Calculations on Cs2NiO3 in C2/c with r²SCAN+U yield a max. atomic moment of 1.22 μB, a μ_0M_s of 0.00 T and an energy gain of the FM state over the most stable alternative spin configuration of -36 meV per magnetic atom.

Calculations on (CH3OF)(HCl) in P21 with r²SCAN+D4 yield a net spin moment of 0.00 μ_B/atom.

Calculations on zircon-type scandium phosphate in I4_1/amd, #141 with r2SCAN yield an enthalpy of formation of -3.16 eV atom⁻¹.

Calculations on Ba2Ag2NiO2Se2 in I4/mmm, #139 with r2SCAN yield an enthalpy of formation of -1.46 eV atom⁻¹.

Calculations on cesium rhodium gold arsenide (CsRhAuAs) in P4/nmm, #129 with anisotropic Eliashberg theory in PBEsol yield a Tc (aniso. Eliashberg) of 0.0 K.

Calculations on zirconium titanium nitride (ZrTi2N) in Imma, #74 with r2SCAN yield a net spin moment of 0.00 μ_B/atom.

Calculations on Eu2IBrF2 in Pmma, #51 with r²SCAN+rVV10 yield a bulk modulus B0 of 25 GPa.

Calculations on Li3ScF6 in P-3c1 with PBE0 yield a computed direct band gap of 10.15 eV, a mass density of 2.79 g/cm3 and a signed distance to the hull of all other phases (positive above) of 9 meV/atom.

With PBEsol, harmonic, we obtain for YMn7O12 in Im-3 a PBEsol frequency of the lowest zone-center optical mode (imaginary given as negative) of 88 cm⁻¹, a highest zone-centre vibrational frequency in PBEsol neglecting LO–TO splitting of 573 cm⁻¹, a lowest phonon frequency at cell-doubling q-points (PBEsol, negative if imaginary) of 67 cm⁻¹, a most negative imaginary-mode wavenumber calculated with the PBEsol functional (0 if none) of 0 cm⁻¹, an upper edge of the PBEsol phonon spectrum of 573 cm⁻¹ and a mean vibrational frequency calculated with the PBEsol functional of 335 cm⁻¹.

With PBE, we obtain for potassium bismuth oxide (K3BiO4) in P-1, #2 a mass density of 4.06 g/cm3, a signed distance to the hull of all other phases (positive above) of -47 meV/atom and a cohesion energy of 3.50 eV atom⁻¹.

With r2SCAN, we obtain for thallium hafnium tantalum oxide (TlHf2TaO8) in P1, #1 an enthalpy of formation of -2.92 eV atom⁻¹.

Calculations on Na2ZnSiS4 in I-4, #82 with r²SCAN+rVV10 yield a mass density of 2.58 g/cm3, a signed distance to the hull of all other phases (positive above) of 20 meV/atom and a cohesion energy of 3.75 eV atom⁻¹.